First-principles data

uranium hafnium zirconium nitride (U3Hf2ZrN6) (C2/m, no. 12) | r²SCAN | mean Bader charge (U): 1.53 e | mean Bader charge (Hf): 2.18 e | mean Bader charge (Zr): 2.07 e | mean Bader charge (N): -1.84 e
silver magnesium tungsten oxide (AgMg2WO6) (P21/c, no. 14) | r²SCAN | mean Bader charge (Ag): 1.03 e | mean Bader charge (Mg): 1.77 e | mean Bader charge (W): 3.16 e | mean Bader charge (O): -1.29 e
CoRh4Zn2Ge (P4/mmm) | r²SCAN | mean Bader charge (Co): 0.51 e | mean Bader charge (Rh): -0.49 e | mean Bader charge (Zn): 0.50 e | mean Bader charge (Ge): 0.47 e
CoSbS (Pbca, no. 61) | r²SCAN | mean Bader charge (Co): 0.25 e | mean Bader charge (Sb): 0.47 e | mean Bader charge (S): -0.72 e
erbium rhodium silicide (ErRh2Si2) (I4/mmm, no. 139) | r²SCAN | mean Bader charge (Er): 1.70 e | mean Bader charge (Rh): -1.09 e | mean Bader charge (Si): 0.24 e
Zr5Ir6In intermetallic (Immm, no. 71) | r²SCAN | mean Bader charge (Zr): 1.72 e | mean Bader charge (Ir): -1.53 e | mean Bader charge (In): 0.58 e
rubidium lithium plutonium sulfide (Rb3LiPu2S6) (C2/m, no. 12) | r2SCAN+rVV10 | mean Bader charge (Rb): 0.80 e | mean Bader charge (Li): 0.92 e | mean Bader charge (Pu): 1.98 e | mean Bader charge (S): -1.21 e
Sn2SbO6 (P42/mnm, no. 136) | r²SCAN | mean Bader charge (Sn): 2.53 e | mean Bader charge (Sb): 2.63 e | mean Bader charge (O): -1.28 e